Simulation summary

With HISS, we obtain for oxygen vacancy near the a-HfO$_2$/a-In$_3$GaZn$_2$O$_8$ interface (0.7 Å into the amorphous In3GaZn2O8 from interface 2, at a site bonded to 1 Hf + 3 In) (remark: one site in one model; the glass itself may hold the carrier; not converged with the cell's size; a lower structure may be missing; the same calculation in HSE06 missed its lab check) an E$_t$ − E$_v$ (+2/0), a-In$_3$GaZn$_2$O$_8$ of 3.13 eV.
With DFT-r2SCAN, we obtain for an O vacancy near the interface of amorphous Al2O3 on amorphous In3GaZn2O8 (0.4 Å into the amorphous In3GaZn2O8 from interface 1) (remark: one site in one model; one charge is only metastable; the glass itself may hold the carrier; a lower structure may be missing; the same calculation in HSE06 missed its lab check) an E$_t$ − E$_v$ (+2/0), a-In$_3$GaZn$_2$O$_8$ of 2.04 eV.